DFT results

Calculations on a 2D form of PbO-type FeTe (3 layers) with rev-vdW-DF2 yield a magnetic moment of 0.98 μB/atom.

With LDA, we obtain for rhombohedral Bi2Te3 (R-3m) a hole mass (harmonic mean over directions) of 0.134 m_e. Measurements on it find a hole mass of 0.21 m_e (300 K).

Calculations on the (110) surface of rock-salt LaSe (Fm-3m) (17.0 Å film) with r2SCAN+D3(BJ) yield a density of states within about 0.2 eV of the Fermi level of 0.679 states/eV per atom.

Calculations on the (11-20) surface of MgZnO2 (P3m1) (6.5 Å film) with SevenNet-0+D3(BJ) (machine-learned potential) yield a surface energy of 1.45 J/m2.

With LDA, we obtain for a (001) film of WMo (about 9 Å thick ({110} on the underlying cubic axes)) a work function of 5.18 eV.

With MACE-MPA-0 (machine-learned potential), we obtain for ilmenite LiNbO3 a bulk modulus of 75 GPa. Experiment gives LiNbO3 (R3c) a bulk modulus of 115.4 GPa (single crystal, 298 K, constant E, Reuss value from measured single-crystal elastic constants).

Calculations on the (11-20) face of TiMoN2 (P-6m2) (5.7 Å film) with PET-OMAD-S (machine-learned potential) yield a surface energy of 2.76 J/m2.

With PBEsol0, we obtain for neutral molybdenum on the sulfur site (MoS) (next to 2 Mo and 1 W) in a sheet of W2MoS6 (27-atom cell) (remark: doubtful) a computed widest gap near the Fermi level of 2.179 eV.

Calculations on the (1 1 0) face of TiMoGe2Si2 (F222) (8.4 Å film) with LDA yield a density of states within about 0.2 eV of the Fermi level of 0.600 states/eV per atom.

Calculations on a cobalt-on-iron substitution (CoFe) in BaFe2Al9 (P6/mmm) (1 in 4) with LAK yield a density of states within about 0.4 eV of the Fermi level of 0.495 states/eV per atom.

Calculations on the (0 0 1) face of MgZr2O5 (Cmcm) (5.2 Å film) with PBEsol yield an electron affinity of 1.95 eV.

Calculations on a neutral Sn vacancy (next to 6 S) in Sn2Mo2S7Se (Pm) (24-atom cell, from the pure elements) with vdW-DF-cx (remark: doubtful: it includes the strain energy of another functional's geometry) yield a formation energy of 1.78 eV.

With PW91, we obtain for the (1 1 0) face of CdZnO2 (P4/mmm) (6.8 Å film) a surface energy of 0.61 J/m2.

With PBE, we obtain for NaI3O8 (P-4) a lattice constant a of 8.291 Å, a lattice constant c of 6.005 Å, a density of 4.278 g/cm³, a mean distance to the nearest neighbour of 1.899 Å and a mean distance from Na to its 4 nearest neighbours of 2.425 Å.

Calculations on the (0 1 0) face of GaAlN2 (Cm) (6.3 Å film) with PBE yield an ionization potential of 5.85 eV.

Calculations on a neutral Fe-on-Co antisite in Fe3Co2Ni (Cmmm) (24-atom cell) with PBEsol yield a density of states within about 0.4 eV of the Fermi level of 0.901 states/eV per atom, a spin polarisation near the Fermi level of -63.14 %, a net spin moment of the cell of 50.33 μB and a largest spin moment on one atom of 2.790 μB.

With LDA, we obtain for Hf2Si (I4/mcm) a lattice constant a of 6.453 Å and a lattice constant c of 5.117 Å. Experimentally, it has a = 6.48, c = 5.21 Å (tetragonal).

With rVV10, we obtain for Nb substituting for Cr in WCr2P3 (P-6m2) (1 in 8) a density of states within about 0.4 eV of the Fermi level of 0.544 states/eV per atom.

With MACE-MPA-0 (machine-learned potential), we obtain for Fe2SbAsS2 (P-1) a volume of 15.5 Å³/atom.

Calculations on Al3Ga3P2As3Sb (Cm) with PET-MAD-S 1.6 (machine-learned potential) yield a longitudinal speed of sound in a polycrystal of 5.384 km/s, a transverse speed of sound in a polycrystal of 3.109 km/s and an elastic Debye temperature of 361.5 K.

With PBE, we obtain for a zinc-on-nickel substitution (ZnNi) (site 3 of 3) in Ni5Te8 (P-3m1) (1 in 10) (remark: doubtful) a substitution energy of 0.66 eV.

Calculations on SiGe3 (Cm) with PBEsol yield an energy of mixing from Si and Ge in the C2/m structure of 6.84 meV/atom.

With HSE06@PBE, we obtain for the (0001) face of lonsdaleite (C) (P6_3/mmc) (10.4 Å film, hydrogen-capped) a computed smallest direct gap of 3.118 eV. When bulk C (diamond, Fd-3m) is measured, the smallest direct gap is 7.3 eV (298 K).

With PBEsol, we obtain for the (11-20) face of AlB2-type LuB2 (8.0 Å film) (remark: doubtful) a density of states within about 0.2 eV of the Fermi level of 0.358 states/eV per atom.

Calculations on an indium-on-zinc substitution (InZn) in zinc-blende ZnTe (1 in 16) with PBE+D3 (remark: doubtful: it includes the strain energy of another functional's geometry) yield a substitution energy of 1.14 eV.

With PBEsol, we obtain for the (11-20) face of Si2CGe (R3m) (5.1 Å film) a surface energy of 0.82 J/m2.

With r2SCAN, we obtain for a neutral Ca vacancy in 3R-CaSi2 (R-3m) (48-atom cell) a mean outward shift of the defect site's first shell of neighbours of -0.001 Å and a largest shift of a host atom of 0.100 Å.

With PBEsol, we obtain for a neutral boron-site vacancy (VB) (next to 5 B and 1 C) in rhombohedral B4C (60-atom cell) (remark: doubtful) a computed widest gap near the Fermi level of 0.205 eV. Experiment gives undoped B4C (R-3m) a band gap of 2.09 eV (boron carbide, exact stoichiometry not stated; later revised value).

With LDA, we obtain for the (0 0 1) face of B1 CsI (7.8 Å film) a surface energy of 0.11 J/m2.

Calculations on a neutral arsenic-site vacancy (VAs) (site 2 of 5) in Ga3Al3As5Sb (P3m1) (48-atom cell, from the pure elements) with PET-OMat-S (machine-learned potential) yield a formation energy of 3.73 eV.

With PBE, we obtain for a chlorine-on-selenium substitution (ClSe) in Ni2TlSe2 (I4/mmm) (1 in 10) a density of states within about 0.4 eV of the Fermi level of 0.696 states/eV per atom.

With optB88-vdW, we obtain for Ti2ZrTaGe4Si4 (C222) a volume of 16.3 Å³/atom.